InGaZnO$_4$ [P2/m], substitutional Ag on the Ga site, Ga and Zn ordered in rows, charge +1, spin 1/2, about Cs symmetry, nucleus: Ga with 5 O at 1.89 to 2.14 Å, 2.14 Å from the atom with the most spin by DD-PBE0 on HSE06 geometries (remark: the isotropic part lacks core polarization) -> Fermi contact term for ⁶⁹Ga -45.5 MHz, b(⁶⁹Ga) (axial hf term, A∥ = a + 2b) -0.38 MHz
beta-Ga$_2$O$_3$ [C2/m], complex of substitutional Mg on the Ga site and the H interstitial, charge +1, spin 1/2, on the Ga site with 6 O at a mean 2.00 Å, about C1 symmetry, nucleus: Ga with 4 O at 1.80 to 1.92 Å, 1.92 Å from the atom with the most spin by PBEsol on HSE06 geometries (remark: the isotropic part lacks core polarization) -> Fermi contact term for ⁶⁹Ga -59.4 MHz, b(⁶⁹Ga) (axial hf term, A∥ = a + 2b) 1.95 MHz
sapphire (Al$_2$O$_3$), substitutional Ga on the Al site, charge -1, spin 1/2, about C3 symmetry, nucleus: Ga with 6 O at 2.00 to 2.26 Å, part of the defect and with the most spin by r²SCAN on HSE06 geometries (remark: this charge is never the stable one; the isotropic part lacks core polarization; in a test radical the isotropic part was over 25% off the all-electron value) -> Fermi contact term for ⁶⁹Ga 8891 MHz, b(⁶⁹Ga) (axial hf term, A∥ = a + 2b) 5.10 MHz
wurtzite GaN [P6$_3$mc], complex of the Ga vacancy and the H interstitial, charge 0, spin 1, about Cs symmetry, nucleus: Ga with 4 N at 1.93 to 1.95 Å, 1.93 Å from the atom with the most spin, mean of 2 alike, the higher in isotropic coupling's size of 2 such by r²SCAN on HSE06 geometries (remark: the isotropic part lacks core polarization; in a test radical the isotropic part was over 25% off the all-electron value) -> Fermi contact term for ⁶⁹Ga -51.4 MHz, b(⁶⁹Ga) (axial hf term, A∥ = a + 2b) -0.34 MHz
cubic GaP, complex of the Ga vacancy and the P vacancy, charge -1, spin 1/2, about Cs symmetry, nucleus: Ga with 3 P at 2.33 to 2.34 Å, with the most spin, mean of 2 alike by DD-PBE0 on HSE06 geometries (remark: this charge is never the stable one; the isotropic part lacks core polarization) -> Fermi contact term for ⁶⁹Ga 230 MHz, b(⁶⁹Ga) (axial hf term, A∥ = a + 2b) 43.8 MHz
zinc-blende GaAs [F-43m], vacancy of Ga next to interstitial H, charge 0, spin 1, about Cs symmetry, nucleus: Ga with 4 As at 2.45 to 2.47 Å, 2.45 Å from the atom with the most spin, mean of 2 alike by r²SCAN on HSE06 geometries (remark: the ground state is unsure; rough, as it's sensitive to the k-mesh; the isotropic part lacks core polarization; in a test radical the isotropic part was over 25% off the all-electron value) -> Fermi contact term for ⁶⁹Ga -14.4 MHz, b(⁶⁹Ga) (axial hf term, A∥ = a + 2b) 3.12 MHz
α-quartz SiO$_2$ [P3$_2$21], complex of substitutional B on the Si site and substitutional Ga on the Si site, charge -1, spin 1/2, about C1 symmetry, nucleus: Ga with 4 O at 1.78 to 1.91 Å, part of the defect, 1.91 Å from the atom with the most spin by r²SCAN on HSE06 geometries (remark: the isotropic part lacks core polarization; in a test radical the isotropic part was over 25% off the all-electron value) -> Fermi contact term for ⁶⁹Ga -81.7 MHz, b(⁶⁹Ga) (axial hf term, A∥ = a + 2b) 1.92 MHz